orthorhombic NiGe (Pnma) | DFT-r2SCAN | compliances at 0 K (S11) 8.66 1/TPa | compliances at 0 K (S22) 10.2 1/TPa | compliances at 0 K (S33) 8.01 1/TPa | compliances at 0 K (S12) -5.12 1/TPa | compliances at 0 K (S13) -2.18 1/TPa | compliances at 0 K (S23) -2.64 1/TPa